Calculated properties

With RPBE//rev-vdW-DF2, we obtain for the dissociation of adsorbed ZnF<sub>2</sub> into adsorbed ZnF and F on Ru(0001) (remark: no saddle was found on the path; the top lies below the separated reactants or products) an energy of the proposed path's top above the adsorbed reactant of -0.03 eV and an energy of the proposed path's top relative to the gas-phase reactant of -0.97 eV.